Simulation summary

r2SCAN gives Pd at the Σ27(115)[1-10] STGB in fcc Cu (Γ = 1/1.00 atoms/nm²) (remark: not checked against measurements) a free-surface segregation energy from a substitutional site in bulk Cu (negative if bound) (solute at its most stable site on either fracture surface) of -0.21 eV.